First-principles data

Sc3InAlN5 in R3m; PBE; lattice constant a: 3.175 Å; lattice constant c: 38.46 Å; density: 5.143 g/cm³; mean distance to the nearest neighbour: 2.217 Å